[HSE06 hybrid DFT] silicon, V(Si)-Sn(Si) pair, net magnetization 2 μB (q = 0), 1 μB (q = -1) (remark: it has rearranged away from the named sites; the spin is unsure; such energies were too low in their lab check): Eem for electron capture at q = 0 (vertical, if radiative) = 0.40 eV, optical ionization energy (vertical) for electron detrapping from charge -1 = 0.50 eV, vertical emission energy for radiative capture of a hole by the defect in charge state -1 = 0.64 eV, E_abs for hole photoemission to the valence band from q = 0 (vertical) = 0.74 eV
[r2SCAN meta-GGA] amorphous InGaZnO4, O atom (bonded to 2 In, 1 Ga and 1 Zn; to 3 In, 1 Ga and 1 Zn without the defect; 2.33 Å from the defect) at an O vacancy (charge +2; the missing O was bonded to 3 In and 1 Ga; nearest metals Ga at 2.1 Å, In at 2.3 Å, In at 2.4 Å, In at 2.5 Å and Zn at 3.1 Å) (remark: not checked against measurements; a learned potential made the glass; includes a lasting rearrangement of the glass; without the cell's charged background, about 0.2 eV higher per unit of positive charge; with the core hole its sign may differ): ΔEB(O 1s, initial state) with respect to the pristine-film O average = 0.31 eV, O 1s binding energy shift without final-state effects, relative to the same atom in the absence of the defect = 0.22 eV
[r2SCAN meta-GGA] amorphous gallium-zinc oxide (5:1 Ga:Zn), O atom (bonded to 2 Ga and 1 Zn; 3.32 Å from the defect) (the higher in coupling of 2 such) at an O vacancy holding one H (charge -1; as H on metal; the missing O was bonded to 3 Ga; nearest metals Ga at 1.3 Å, Ga at 2.0 Å, Ga at 2.4 Å, Ga at 3.0 Å and Ga at 3.5 Å) (remark: such values missed their lab check; a learned potential made the glass; metals trap two of the electrons, and in HSE06 such forms are almost never as stable as charge +1): C_Q(¹⁷O) = 5.44 MHz, electric field gradient asymmetry parameter = 0.35
[r2SCAN+rVV10] bare Co(0001) slab, tricarbonyl(trimethylenemethane)ruthenium adsorbed on a full inhibitor layer of (dimethylamino)trimethylsilane (bound by SiMe3(NMe2) → SiC5H14N* + ½ H2; 2.0 per nm²), less one molecule per cell,, 1.47 nm² supercell: minimum interatomic distance between Ru of the adsorbed molecule and Co of the substrate surface = 2.47 Å, minimum interatomic distance between C of the adsorbed molecule and Co of the substrate surface = 1.85 Å, precursor Ru height relative to the top of the undisturbed layer (highest heavy atom) = -3.1 Å, Q_Bader(adsorbate) = -1.46 e
[transition-state theory on optB88-vdW//r2SCAN+rVV10] amorphous SiO2 with 4.1 OH/nm², reaction O-[C3H9Si]* + SiH2(NEt2)2 → O-SiH2(NEt2)* + [C3H9Si]NEt2 (SiH2(NEt2)2 = bis(diethylamino)silane) at a full inhibitor layer of (dimethylamino)trimethylsilane (bound by SiMe3(NMe2) + H* → SiC3H9* + C2H7N; 2.8 per nm²), less one molecule per cell,, 1.45 nm² surface unit cell, gas-phase pressure of 10 Pa (remark: not checked against measurements; from a constrained structure, not a true saddle; one patch of a glass that a learned potential made; the slab has a lower form; with estimated vibrations): lg(r_net / s⁻¹) per site, competing pathways excluded, T = 150 °C = -19.5, lg(r_net / s⁻¹) per site, competing pathways excluded, T = 250 °C = -16.5, lg(r_net / s⁻¹) per site, competing pathways excluded, T = 350 °C = -14.4
[PBE0-D3(BJ)/SMD//B3LYP-D4] aqueous oxidation of the Si-As bond of Si(OH)3-AsH2 (a cluster model of arsenic-doped silicon) by peracetic acid, microsolvated by 3 additional H2O, c(etchant) = 1 mol/L, oxidation in multiple steps (remark: this method missed its lab check): Gibbs free energy change from the separated reactants to the product complex at 25 °C = -373.1 kJ/mol
[r2SCAN+rVV10] hydrogenated amorphous silicon carbide (SiC:H) with 42% H (modelled as Si40C44H60), one Ne atom (remark: not checked against measurements; the glass is a bond-switching model): incorporation energy at the lowest-energy site (relative to the isolated gas species, negative if bound, median of 5 supercells) = -0.13 eV, ZPE-corrected solution energy at the most stable site (relative to the free gas, negative if bound, median of 5 cells) = -0.12 eV
[ωB97M-V//r2SCAN+rVV10] VO(OiPr)3 adsorbed on hydroxylated α-Al2O3(0001), with 15.3 bridging OH per nm², adsorbed as the whole molecule, 0.73 per square nanometre (remark: not checked against measurements): energy of adsorption, negative when adsorption is favorable = -1.66 eV
[r2SCAN + Landauer transport] bcc W(110)/melt-quenched W2B/bcc W(110) junction with a W2B thickness of about 10 Å, mean of 3 small-cell samples, bottom→top, close-packed rows parallel (remark: this method missed its lab check on sharp joins of pure metals; a learned potential made the glass; the film has reacted with the leads): resistance–area product (RA) = 3.03 fΩ m²
[LDA on r2SCAN+rVV10 geometries] vacuum-separated ZrO2 (111) slab containing 5 cation planes and constructed from the non-centrosymmetric orthorhombic structure (space group Pca2_1), polar axis: c, adsorbate: O as peroxide, atoms added per face per cell: 1, cell area: 46 Å² (remark: not checked against measurements; includes the effect of the field from its faces' net charge; it may have no barrier to the lower form; only metastable): surface excess energy per unit area relative to the parent crystal and gaseous O2 at 0 K, averaged over both sides = 1.510 J/m^2, ΔE vs. bulk m-phase (P21/c) and free O2 at 0 K = 471.2 meV per cation, energy to add oxygen from O2 to the adsorbate-free film as peroxide, per added atom (negative if downhill) = -0.070 eV
[r2SCAN meta-GGA] polar orthorhombic (Pca21) HfO2, clamped to the polar phase's (101) plane at -2% biaxial strain, in its own lowest orientation (remark: not checked against measurements): calculated energy gap = 4.99 eV
[PBE0-D3(BJ)//ωB97X-D3(BJ)] loss of S⁻ from WOS2 on gas-phase electron attachment to leave neutral WOS (remark: not checked against measurements; a ground state's spin is unsure): thermochemical threshold Eth(0 K) = 2.63 eV